First-principles data

| compound | system | functional | remark | result |
|---|---|---|---|---|
| amorphous InGaZnO4 of low density (4.75 g/cm³) | nearest metal to an H on metal at an O vacancy holding two H (charge 0) | r2SCAN ΔSCF | not checked against measurements; a learned potential made the glass | average Ga 2p chemical shift at 6 gallium sites from the mean gallium binding energy in the defect-free film -0.03 eV; lower end of the range of Ga 2p binding-energy shifts ΔE_b at 6 Ga sites (zero at the Ga mean of the film without defects) -0.24 eV; highest gallium 2p binding-energy shift among the 6 sites occupied by gallium, with that element's mean in the defect-free film taken as zero 0.29 eV; Ga 2p binding energy shift scatter (1σ, 6 sites where the selected atom is Ga) 0.20 eV; average In 3d chemical shift at 5 indium sites from the mean indium binding energy in the defect-free film 0.09 eV; lower end of the range of In 3d binding-energy shifts ΔE_b at 5 In sites (zero at the In mean of the film without defects) -0.12 eV |
| amorphous SiO2 with 4.1 OH/nm² | H2O adsorbed on a full inhibitor layer of ethanol (bound by EtOH + OH* → C2H5O* + H2O; 3.4 per nm²), 1.45 nm² periodic slab model | transition-state theory on optB88-vdW//r2SCAN+rVV10 | r2SCAN+rVV10 missed its lab check on layers' densities and losses; one patch of a glass that a learned potential made; the slab has a lower form | Arrhenius activation energy E_a,des for desorption of the intact molecule, T = 250 °C 0.50 eV; log10 of the rate coefficient for molecular desorption in s⁻¹ at 150 °C 10.5; log10 of the rate coefficient for molecular desorption in s⁻¹ at 250 °C 11.7; log10 of the rate coefficient for molecular desorption in s⁻¹ at 350 °C 12.4; log10 of the rate coefficient for molecular desorption in s⁻¹ at 450 °C 13.0 |
| *CH2N → *CH2 + *N over Ru(10-15) | - | optB88-vdW//rev-vdW-DF2 | not checked against measurements | reaction energy at infinite separation of the adsorbed species -0.31 eV |